Calculations on SbTe2 (C2/m, monoclinic) with BEEF-vdW yield a heat of formation of -0.07 eV/atom.
With DFT-HSE06, we obtain for Al (Fm-3m) (+3.38% shear strain between [001] and [110]) a calculated band-gap energy of 0.00 eV. As measured, unstrained Al (Fm-3m) has a band gap of 0 eV (a metal, no gap).